Simulation summary

Compound; System; Method; Remark; Transition level above valence band of amorphous InGaZn4O7 (0/-1) [eV]
In_Hf near the a-HfO2/a-InGaZn4O7 interface; within a-HfO2, 1.1 Å beyond interface 2, first shell of 6 O; HISS; "one site in one model; a metastable level in HSE06; not converged with the cell's size; the same calculation in HSE06 missed its lab check"; 1.51